Calculated properties

ScBi₂S₄Br (space group C2/m, #12), neutral Bi vacancy (V_Bi), 48-atom simulation cell by LDA → total spin magnetic moment of the cell 1.004 μB
BaFe₂P₂O₈ (space group R3̄, #148), Sn atom occupying a P lattice site (Sn_P), 25% Sn substitution by MS-B86bl (remark: doubtful: the moment doesn't fit the electron count, so bands are partly filled on this k-mesh) → total spin magnetic moment of the cell 14.72 μB, max. atomic spin moment ms 3.899 μB
InGaAl2P4 (space group P2221), Zn substituting for Ga, 1 in 4 by GAM (remark: doubtful) → total spin magnetic moment of the cell 0.263 μB, max. atomic spin moment ms 0.031 μB
NaIn₂GaF₆ (space group Fm3̄m, #225), Pb atom occupying a Ga lattice site (Pb_Ga), substitution level 1/4 by r2SCAN+rVV10 → total spin magnetic moment of the cell 1 μB, max. atomic spin moment ms 0.089 μB